1. chalcopyrite CuGaS<sub>2</sub> (I-42d): AMSET without the carriers' screening of phonons (r²SCAN's bands fitted to HSE06's, with spin-orbit coupling) fraction of hole scattering due to polar phonons in the pure crystal at 600 K 97 %, AMSET p-type PF_best/PF_worst at 600 K and the optimal doping for the best axis 1.0, AMSET best-axis power factor S²σ at optimal hole doping at 600 K 23.0 μW/(cm K²), σ (p = 10¹⁹ cm⁻³, 600 K, AMSET) 20 S/cm, μ<sub>h</sub> (p = 10¹⁹ cm⁻³, 600 K, AMSET) 12 cm²/(V s)
2. Li<sub>2</sub>PbHfF<sub>8</sub> (I-4): PBE0 magnetic moment 0.0 Bohr magnetons per atom